crystal	case	method	remark	electron affinity [eV]
WMoO6	sheet	LDA+U	doubtful	7.8
ordered GeSe0.5Te0.5	two-dimensional structure, both in-plane lattice constants changed by +0.75%	DFT (LDA)	doubtful	3.8